DFT results

Calculations on Fe2CoPd (P4/mmm) with GGA-PBE yield an elastic constant C12 of 89.40 GPa, an elastic constant C13 of 150.2 GPa, an elastic constant C33 of 237.8 GPa, an elastic constant C44 of 94.48 GPa and a largest spin moment on one atom of 2.872 μB.